| formula | symmetry | case | method | remark | result |
|---|---|---|---|---|---|
| low-density non-crystalline SiO2 | - | reaction Si-O + H2 → Si-H + H-O of one molecule with one Si-O bond, attack on the Si of an SiO4 unit at one 1.62 Å bond chosen for a low saddle point, leaving O shared by 2 Si with a bridging angle of 129° | transition-state theory on r²SCAN+rVV10 | not checked against measurements; the glass is a bond-switching model; no tunnelling or back reaction | log10 of the attempt frequency in s⁻¹ at 25 °C, including the zero-point energy factor 8.7; common logarithm of the rate constant in s⁻¹ at T = 400 °C, given a molecule neighboring the bond -7.3; decadic logarithm of the rate in s⁻¹, normalised per bond, with the dissolved molecules in equilibrium with 1 bar of gas at 400 °C -9.3; log10 of the attempt frequency in s⁻¹ at 400 °C, including the zero-point energy factor 8.7; common logarithm of the rate constant in s⁻¹ at T = 900 °C, given a molecule neighboring the bond -0.6; decadic logarithm of the rate in s⁻¹, normalised per bond, with the dissolved molecules in equilibrium with 1 bar of gas at 900 °C -2.5 |
| the gas-phase protolysis Co(acac)2 + HI → Co(acac)I + Hacac | - | Hacac: acetylacetone (enol), acac: acetylacetonate | ωB97X-D3(BJ) | - | d(Co–I) of the new bond in the first product 2.45 angstrom; first-product Mayer bond order for the newly created Co–I bond 1.10; charge on Co in the first product from Hirshfeld population analysis 0.38 e; new H–O bond length in the second product 1.01 angstrom; H–O Mayer bond order in the second product (new bond) 0.86 |
| amorphous In-Ga-Zn oxide (In:Ga:Zn = 2:1:2) | - | O atom (bonded to 3 In and 1 Zn; 3.31 Å from the defect) at an O vacancy (charge +2; the missing O was bonded to 3 In; nearest metals In at 2.3 Å, In at 2.4 Å, In at 2.5 Å, Zn at 3.2 Å and In at 3.4 Å) | LAK on r²SCAN geometries | such values missed their lab check; a learned potential made the glass; includes a lasting rearrangement of the glass | ¹⁷O quadrupole coupling constant (C_Q) 2.14 MHz |
| NH2/NH-terminated β-Si3N4(0001) (6.0 and 6.0 nm⁻², respectively) | - | etch step (*N)2(*NH)SiF + HCl(g) → (*N)(*NH)SiClF + *NH (HCl breaking the Si-N back bond (to *N)), 1.50 nm^2 surface supercell | RPBE//r²SCAN+rVV10 | r2SCAN+rVV10 missed its lab check on barriers; a higher saddle may lie on the way; the saddle covers only a later part of the step | energy barrier from the adsorbed state 2.60 eV; saddle-point energy relative to the separated reactants 2.08 eV |
| beta-Ga2O3 | - | Sr_Ga, charge +2, spin 3/2, on the Ga site with 6 O at a mean 2.00 Å, about Cs symmetry, nucleus: Ga with 4 O at 1.81 to 1.88 Å, 1.88 Å from the atom with the most spin, mean of 2 alike | r²SCAN on HSE06 geometries | a lower, rearranged state exists; a state with opposed spins is lower; the ground state is unsure; the isotropic part lacks core polarization; in a test radical the isotropic part was over 25% off the all-electron value | isotropic hf interaction constant a of ⁶⁹Ga -21.3 MHz; ⁶⁹Ga anisotropic hyperfine parameter b (A∥ = a + 2b) 0.50 MHz |
| ordered Hf0.5Zr0.5O2 | Pc | N_O-La_Hf complex, alloy with ordered site occupancies, energetically preferred defect structure taken separately for each charge | r²SCAN | not checked against measurements | lowest eigenvalue of the elastic dipole tensor in charge state 0 (positive for lattice expansion) 13.6 eV; median of the three elastic dipole tensor eigenvalues for the defect with charge 0 (positive when the crystal tends to expand) 16.3 eV; P_1 in the 0 charge state (elastic dipole principal values ordered P_1 ≥ P_2 ≥ P_3, positive for dilatation of the crystal) 28.7 eV |
| ZrSi2 | Cmcm | Zr vacancy diffusion, self-diffusion, lattice parameters c < a < b, rich limits from the pure elements or spontaneous vacancy formation, competing phases neglected | optB86b-vdW on r²SCAN geometries | the same calculation in r2SCAN missed its lab check; a lower path may be missing; diffusion in real samples may be far faster | diffusion activation energy at the equilibrium vacancy concentration under Zr-rich conditions 8.76 eV; diffusion activation energy at the equilibrium vacancy concentration under Si-rich conditions 6.75 eV |
| H_i near the interfaces of the HfO2/SiO2/Si(110) stack | - | 0.1 Å into the Si from interface 1, the upper (110) face of Si against SiO2, bonded to 1 O at charge +1, bonded to 1 Si at charge -1 | TASK | one site in one model; a metastable level in HSE06; its rebonding leaves an atom further out short of a bond; the same calculation in HSE06 missed its lab check | (0/-1) charge transition level above the Si VBM 0.68 eV |
| loss of one I atom from adsorbed MoI4 to the Mo(110) surface, leaving MoI3* and I*, at a silicon precoverage of 10.7 atoms per nm² | - | cell cross-section 1.12 nm^2 | harmonic transition-state theory on optB88-vdW//rev-vdW-DF2 | the same calculation in rev-vdW-DF2 missed its lab check on clean surfaces' barriers; may be too fast, as any rise to the separated fragments isn't counted | log10 of the reaction probability per incident gas molecule at 300 °C 0.0 |
| the gas-phase reaction CoCp(CO)2 + SiF(OSiH3)3 → CoF(CO)2 + Si(OSiH3)3(cyclo[CHCHCHCHCH]) | - | second reactant: a molecular model of a fluoride; surface modeled: silica | r²SCAN-D4//ωB97X-D3(BJ) | not checked against measurements; another of the model's groups binds in the highest saddle, which may lie too low | enthalpy of the transition state at 298 K relative to the separated reactants for step 1 of 2 on the triplet pathway 199.6 kJ mol⁻¹ |
| m-ZrO2 (001) slab in vacuum (P21/c, 6 cation layers) | - | 2×1 cell with bare faces: 1 Sr substituted for Zr, 1 V_O, 54 Å² cell, dopant layer = 2nd cation layer from the surface | r²SCAN+rVV10 | this method missed its lab check; the doped film is only metastable with the dopants in the middle | energy of segregation from the centre of the film (negative if favourable) -0.657 eV per Sr |
| TaP | I41md | freestanding (100) thin film (t = 1.83 nm), number of atomic layers N = 11 | RPBE on rescaled r²SCAN geometries | this method missed its lab check on elements' work functions | workfunction ϕ 4.61 eV |
| a single Co adatom on Rh(111) under 3% of biaxial tension | - | - | GGA-PBEsol | - | minimum adatom–Rh distance at the TS of the lowest-barrier hop 2.26 angstrom; h_TS of the easiest hop (zero at the clean surface's outermost atom) 1.63 angstrom; net Bader charge at the saddle point of the lowest-energy hopping path 0.29 e; magnitude of the adatom's Hirshfeld spin moment at the transition state of the lowest-barrier hop 2.18 μB |
| zinc-blende GaAs | F-43m | vacancy of Ga next to interstitial H, charge -2, C3v symmetry, local vibrational mode: the 2nd highest of 2, a bend or wag of H across its bond to As, 2-fold degenerate | r²SCAN | - | H→D isotope shift of the defect's harmonic vibrational frequency -146.2 1/cm; H/D wavenumber ratio in the harmonic approximation on deuteration of the defect 1.382 |
| diamond-cubic Ge | Fd-3m | H_i-V_Ge complex, most stable geometry for each charge state | r²SCAN | the spin is unsure | relaxation volume in charge state -1 with the Fermi level at the valence band maximum -9.3 Å^3; trace of the relaxation volume tensor for q = -1, E_F at the CBM -16.8 Å^3; strain derivative of the defect formation energy, dE_f/dε, for biaxial tension in the (001) plane, q = -1, E_F at the VBM 54 meV/%; strain derivative of the defect formation energy for uniaxial stress along [110] (tensile strain positive), charge state -1, E_F at the VBM, minimum over defect orientations 0 meV/%; formation energy change per unit tensile strain under [110] uniaxial stress, highest value over orientations, q = -1, E_F at the valence band maximum 53 meV/% |
| wurtzite GaN | P63mc | Mn_Ga-Li_Ga complex, charge -2, Cs symmetry, local vibrational mode: the highest of 8, mostly of atoms other than the defect's Li | PBEsol at r²SCAN's lattice | may lie within the host's longitudinal optical band | ν_harm 728 1/cm |
| Si-I | - | Cr_i-Au_Si complex, charge 0, spin 3/2, about C3v symmetry, nucleus: Cr with 9 Si at 2.51 to 2.75 Å and 1 Au at 2.61 Å, part of the defect and with the most spin | r²SCAN on HSE06 geometries | may be spin-contaminated; sensitive to the k-mesh | spin-up minus spin-down electron count in the atom's Voronoi cell 3.406 electrons |
| the gas-phase abstraction Ga(C2H5)3 + O → Ga(CH3CH)(C2H5)2 + OH | - | - | PW6B95-D3(BJ)//ωB97X-D3(BJ) | the same calculation in ωB97M-V missed its lab check on activation energies; the saddle lies below the separated products | H(TS) − H(separated reactants) at 298 K on the triplet (S = 1) surface -104.9 kJ mol⁻¹ |
| MFM capacitor at V = 0 (film: Pca21 Hf0.5Zr0.5O2 (001), both electrodes: TiN (111) with N termination) | - | 8 cation planes thick, ordered alloy, rock-salt TiN strained to fit the film, abrupt single-domain model, polarization counted from cubic fluorite, with 1/2 O removed for each outermost cation at its top interface, polarized away from the top interface, at the interface that the polarization points away from | r²SCAN+rVV10 | not checked against measurements | surface density of contacts between the film's Hf and the electrode's N 5.0 per nm²; closest Hf(film)···N(electrode) contact 2.11 angstrom; interatomic distance averaged over Hf(film)···N(electrode) contacts 2.31 angstrom; surface density of contacts between the film's Zr and the electrode's N 5.0 per nm²; closest Zr(film)···N(electrode) contact 2.18 angstrom; interatomic distance averaged over Zr(film)···N(electrode) contacts 2.31 angstrom |
| orthorhombic Sb2Se3 | Pnma | interstitial Ag, in the growth that favours it most, with chemical potentials relative to the elements of 0 eV for Ag | r²SCAN+rVV10 with HSE06 band edges | a lower state may be missing; not checked against measurements | E_f(q = +3, E_F = E_VBM) -0.63 eV; E_f(q = +2, E_F = E_VBM) -0.05 eV; E_f(q = +1, E_F = E_VBM) -0.17 eV; E_f(q = 0, E_F = E_VBM) 1.11 eV; E_f(q = -1, E_F = E_VBM) 1.98 eV; defect formation energy E^f for a mid-gap Fermi level 0.53 eV |
| a-In–Ga–Zn–O with cation ratio In:Ga:Zn = 1:1:4 | - | In atom (bonded to 5 O at 2.03 to 2.48 Å), melt-quench model no. 6, without defects | r²SCAN with semicore states | such values missed their lab check, which had only other elements; a learned potential made the glass | ¹¹⁵In nuclear quadrupole coupling constant (C_Q) -287 MHz |
| zinc-blende InP | F-43m | Mg on In's site next to interstitial H, charge 0, atom: Mg with 1 H at 2.06 Å and 3 P at 2.44 to 2.45 Å, part of the defect | r²SCAN ΔSCF | such values missed their lab check, which had only other elements; one k-point can split like atoms by about 0.3 eV; the frozen core may make Mg's shifts 10 to 20% too large | Mg 2p XPS chemical shift vs. Mg on the In site (q = -1) 0.83 eV; initial-state term of ΔE_B(Mg 2p) (reference: Mg on the In site, defect charge -1) 0.81 eV; final-state component of the Mg 2p CLS (vs. Mg_In with q = -1) 0.02 eV |
| a-In–Ga–Zn–O with cation ratio In:Ga:Zn = 1:3:2 | - | O atom (bonded to 2 Ga and 1 Zn; 2.44 Å from the defect) at an O vacancy (charge 0; the missing O was bonded to 3 Ga; nearest metals Ga at 1.6 Å, Ga at 2.5 Å, Zn at 2.6 Å, Ga at 2.6 Å and Ga at 3.3 Å) | LAK on r²SCAN geometries | such values missed their lab check; a learned potential made the glass | ¹⁷O quadrupole coupling constant (C_Q) 4.60 MHz |
| hexagonal La2O3 | P-3m1 | N_O-Hf_La complex, most stable geometry for each charge state | HSE06 | not checked against measurements | hydrostatic strain-induced shift in formation energy for charge state q = 0 at ΔV/V = -1.5% -31 meV; hydrostatic strain-induced shift in formation energy for charge state q = 0 at ΔV/V = +1.5% 11 meV; formation energy at -2% (001) biaxial strain relative to the unstrained crystal, q = 0 -193 meV; formation energy at +2% (001) biaxial strain relative to the unstrained crystal, q = 0 130 meV; formation enthalpy change of the defect in charge state 0 with uniaxial loading along [100] to -1% strain, preferred orientation -18 meV; formation enthalpy change of the defect in charge state 0 with uniaxial loading along [100] to +1% strain, preferred orientation 8 meV |
| BN | F-43m | N knock-on, primary knock-on atom with 4 bonds to B, initial kinetic energy 32.6 eV, directed along [0.75 0.4 1], 54° from head-on with a bonded neighbor, aimed 0.9 Å wide of the N atom 2.4 Å ahead, one 184-atom simulation at 0 K | r²SCAN molecular dynamics | - | PKA displacement at t = 2.66 fs 0.55 angstrom; PKA displacement at t = 3.74 fs 0.76 angstrom; PKA displacement at t = 5.46 fs 1.05 angstrom; PKA displacement at t = 8.05 fs 1.43 angstrom; PKA displacement at t = 12.15 fs 1.88 angstrom; PKA displacement at t = 17.72 fs 2.32 angstrom |
| silicon-doped Hf0.75Zr0.25O2 in the polar Pca2_1 phase, Si on 3.12% of cation sites | - | cell and ions relaxed to zero stress, single Hf23Zr8SiO64 SQS cell, single-domain state, 1 along the long axis, 3 along P measured from the fluorite phase | LDA | not checked against measurements | piezoelectric tensor component d33 -2.6 pm/V; piezoelectric tensor component d31 -2.8 pm/V; piezoelectric tensor component d32 -1.9 pm/V; piezoelectric tensor component d15 -3.7 pm/V; piezoelectric tensor component d24 9.0 pm/V; piezoelectric strain coefficient d33,f of a laterally clamped film, along c -4.18 pm/V |
| aqueous-phase scission of the germanium–silicon bond in Ge(OH)F2-SiH3 (a molecular model for SiGe) by the HF2⁻ ion | - | microsolvated by 3 extra waters, 1 mol/L etchant, associative route, not the most favorable path found | PBE0-D3(BJ)/SMD//B3LYP-D4 | this method missed its lab check; rough, as a constrained structure stands in for a saddle; ωB97M-V's barriers for Ge and SiGe are far above those from measured etch rates | Gibbs free energy of activation ΔG‡ at 25 °C for the greatest climb from the reactants or any previously reached minimum 158.0 kJ mol⁻¹ |
| amorphous indium-gallium oxide (1:2 In:Ga) | - | O atom (bonded to 2 In and 1 Ga at 1.88 to 2.19 Å), melt-quench model no. 7, without defects | LAK on r²SCAN geometries | such values missed their lab check; a learned potential made the glass | ¹⁷O quadrupole coupling constant (C_Q) 4.11 MHz |
| gaseous Mg(EtCp)F⁻ | - | doublet, anion of: (ethylcyclopentadienyl)fluoromagnesium | ωB97X-D3(BJ) | - | Hirshfeld charge of the magnesium atom 0.09 e; Hirshfeld fragment charge q(EtCp) -0.62 e; Hirshfeld charge of the fluorine atom -0.47 e; unpaired spin population on magnesium from Hirshfeld analysis 0.80; Hirshfeld ligand spin population, C5H4Et 0.16; unpaired spin population on fluorine from Hirshfeld analysis 0.04 |
| bare InAs(110) surface | - | adsorbed product of the step TiCl4 → TiCl3* + Cl*, θ = 0.64 nm⁻² | r²SCAN on r²SCAN+rVV10 geometries | the product may have lower forms | adsorption-induced vacuum level shift ΔE_vac (relative to the surface without adsorbate) 0.33 eV |
| β-ZrF4(100) carrying one extra ZrF4 formula unit | - | reaction Zr(CH3COO)* + 3 F* → ZrF3(CH3COO)(g) at the added Zr atom (originally bonded to 6 F), 1.54 nm^2 surface supercell | HSE06-D3(BJ)//r²SCAN+rVV10 | not checked against measurements | ΔE_des of the etch product 2.35 eV |
| hydroxylated α-Al2O3(0001), with 15.3 bridging OH per nm² | - | reaction O-H* + Ir(acac)3 → O-Ir(acac)2* + Hacac (first ligand exchange), 1.37 nm² cell | HSE06-D3(BJ)//r²SCAN+rVV10 | not checked against measurements; a structure isn't fully relaxed | reaction energy ΔE, separated reactants → separated products, at the most favorable site found 0.04 eV |